We ran r2SCAN ΔSCF on r2SCAN+rVV10 geometries on a surface Hf atom (bonded to 6 O, and to O of the adsorbate; 1.1 Å below the adsorbate-free surface's top heavy atom) beside intact adsorbed EtOH on HfO2(001) (monoclinic, hydroxylated, bridging OH at 7.6 nm⁻²) (coverage 0.95 per nm²) (remark: its lab check passed, but had no case like this; less sure for a transition metal in a compound) and found that its core-level Hf 4f7/2 binding-energy shift (relative to the substrate's own line) is 0.06 eV, its initial-state part of the Hf 4f7/2 shift (relative to the substrate's own line) is -0.16 eV and its final-state (screening) part of the Hf 4f7/2 shift (relative to the substrate's own line) is 0.22 eV.